{"formula": "amorphous InGaZnO4 (a-InGaZnO4)", "case": "O atom (neighbours Ga at 1.89 Å (which has 4 O), Zn at 1.95 Å (4 O), In at 2.30 Å (6 O), In at 2.50 Å (5 O); 3.98 Å from the defect) at an O vacancy (charge +2; the missing O was bonded to 3 In and 1 Zn; nearest metals In at 2.1 Å, Zn at 2.2 Å, In at 2.4 Å, In at 2.9 Å and Ga at 3.0 Å), 1 eV smearing, energy calibration from the experimental ZnO peak position", "xc": "r2SCAN with a full core hole", "remark": "such values missed their lab check; a learned potential made the glass", "onset of the O K-edge absorption (where the cross-section reaches 0.25 Mb) [eV]": 531.41, "centroid of the O K-edge absorption (over 528 to 548 eV) [eV]": 538.51, "peak energy of the O K-edge absorption (1st of 3 peaks) [eV]": 532.7, "peak energy of the O K-edge absorption (2nd of 3 peaks) [eV]": 538.2, "peak energy of the O K-edge absorption (3rd of 3 peaks) [eV]": 540.4}